Simulation summary

When a Si dangling bond (backed by three Si) with added F near the interface of HfO2/SiO2 on Si(001) (0.6 Å into the Si from interface 1, the upper (001) face of Si against SiO2) is calculated with DFT-r2SCAN (remark: one site in one model; the site was built around H, so may be tight; a lower structure may be missing; not checked against measurements), the energy of passivation with F2 molecules as the source or sink of atoms (EF midway between the Si VBM and CBM, negative if exothermic) is -4.91 eV and the ΔE_pass (from HF, 1/2 H2 released, EF at Si midgap, negative if exothermic) is -2.09 eV.
When O vacancy with added F near the amorphous HfO2/amorphous Al2O3 interface (a-HfO2 side of interface 1, d = 5.5 Å) is calculated with HISS (remark: one site in one model; a lower structure may be missing; includes a wider rearrangement of the stack; not checked against measurements), the reaction energy of passivation with F2 as the atomic reservoir, EF at midgap of amorphous HfO2 (negative if exothermic) is -4.53 eV and the energy of reaction for passivation from HF with 1/2 H2 given off, Fermi energy at midgap of amorphous HfO2 (negative = exothermic) is -1.49 eV.
We ran HISS on an N vacancy plus F close to the interface between Si3N4 and a polar face of GaN (3.9 Å from the Si3N4/Ga-face GaN(0001) interface (interface 1), on the GaN side) (remark: one site in one model; not checked against measurements) and found that its passivation energy referenced to molecular F2 (negative = exothermic, EF at mid-gap of GaN) is -4.64 eV and its ΔE_pass for HF → 1/2 H2 passivation (exothermic < 0), EF at midgap of GaN is -1.60 eV.